Simulation summary

crystal	symmetry	case	method	remark	result
Co₂Sc₂Si	Immm, No. 71	-	DFT-r2SCAN	-	density of states within about 0.2 eV of the Fermi level 0.844 states/eV per atom
Ta₂S	P4/nmm, No. 129	2D sheet, 1-layer-thick film	r2SCAN+SOC	-	density of states within about 0.2 eV of the Fermi level 0.593 states/eV per atom
GdRu4Sn6	I-42m	(001) surface, 9.8 Å film	DFT-r2SCAN	-	density of states within about 0.2 eV of the Fermi level 0.579 states/eV per atom; spin polarisation near the Fermi level -2.64 %; largest spin moment on one atom 6.861 μB
MoTi(010) surface	Pmmn, No. 59	7.9 Å thick film	DFT-PBEsol	-	density of states within about 0.2 eV of the Fermi level 1.154 states/eV per atom
VSn2	-	(0001) film, about 7 Å thick, with Ge for the outermost Sn	WC	-	density of states within about 0.2 eV of the Fermi level 1.064 states/eV per atom; spin polarisation near the Fermi level 36.87 %; largest spin moment on one atom 2.611 μB
InCu₃(0001) surface	P6₃/mmc, No. 194	8.6 Å thick film	MS-PBEl	-	density of states within about 0.2 eV of the Fermi level 0.377 states/eV per atom
Zn₃PdPt₂Zr₃(101̄0) surface	P6̄2m, No. 189	18.6 Å thick film	DFT-PBEsol	-	density of states within about 0.2 eV of the Fermi level 0.662 states/eV per atom
BiPtS(001) surface	P2₁3, No. 198	12.6 Å thick film	MS-B86bl	-	density of states within about 0.2 eV of the Fermi level 0.266 states/eV per atom
YZrZn2	Fm-3m	(110) surface, 4.8 Å film	DFT-PBEsol	doubtful: the average over energy may be far from the value at the Fermi level itself, and can even change the other way	density of states within about 0.2 eV of the Fermi level 1.254 states/eV per atom
ZrB₂	-	(101̄1) slab, thickness ~13 Å, Hf replacing the outermost Zr atoms	DFT-HSE06	-	density of states within about 0.2 eV of the Fermi level 0.150 states/eV per atom
PdSc₃O	-	(100) slab, roughly 9 angstroms thick, using the ordered phase's crystallographic axes	HSEsol+SOC	-	density of states within about 0.2 eV of the Fermi level 0.548 states/eV per atom
Nb₄SiBi₂	-	(100) slab, ~10 Å thick, indexed on the ordered crystal's axes, outermost Nb replaced by Ti	DFT-PBEsol	-	density of states within about 0.2 eV of the Fermi level 0.770 states/eV per atom
Ga₂ZnY₃(101̄0) surface	P3̄m1, No. 164	12.9 Å thick film	DFT (LDA)	-	density of states within about 0.2 eV of the Fermi level 0.751 states/eV per atom
AlNiIrZr(110) surface	F4̄3m, No. 216	6.6 Å thick film	DFT-r2SCAN	-	density of states within about 0.2 eV of the Fermi level 0.541 states/eV per atom
Au₂Sr₂Sb(100) surface	Immm, No. 71	11.4 Å thick film	DFT-HSE06	-	density of states within about 0.2 eV of the Fermi level 0.254 states/eV per atom
AlAgZr	-	(100) slab, around 11 Å in thickness	DFT-r2SCAN	-	density of states within about 0.2 eV of the Fermi level 0.705 states/eV per atom
In₃CoSc₃Ge₂(101̄0) surface	P6̄2m, No. 189	6.1 Å thick film	DFT-PBEsol	-	density of states within about 0.2 eV of the Fermi level 0.752 states/eV per atom
C40 NbSi₂(0001) surface	P6₂22, No. 180	11.0 Å thick film	DFT-r2SCAN	-	density of states within about 0.2 eV of the Fermi level 0.714 states/eV per atom
Nb2MoSe6	C2/m	sheet, 2 layers	DFT (LDA)	-	density of states within about 0.2 eV of the Fermi level 0.302 states/eV per atom
GaCrTaC	P3̄m1, No. 164	-	r2SCAN+rVV10	-	density of states within about 0.2 eV of the Fermi level 0.537 states/eV per atom
ReMo₄S₈Se₂	Cm, No. 8	2D sheet, 1-layer-thick film	optB86b-vdW	doubtful: the average over energy may be far from the value at the Fermi level itself, and can even change the other way	density of states within about 0.2 eV of the Fermi level 0.583 states/eV per atom
L12 NiFe₃(111) surface	Pm3̄m, No. 221	6.0 Å thick film	DFT-PBEsol	-	density of states within about 0.2 eV of the Fermi level 1.153 states/eV per atom; spin polarisation near the Fermi level -56.76 %; largest spin moment on one atom 2.612 μB
AlRu₆Ti₅(001) surface	Immm, No. 71	19.3 Å thick film	DFT-r2SCAN	-	density of states within about 0.2 eV of the Fermi level 0.369 states/eV per atom
In₂Te	-	(110) slab, thickness ~12 Å, Tl replacing the outermost In atoms	DFT (LDA)	-	density of states within about 0.2 eV of the Fermi level 0.372 states/eV per atom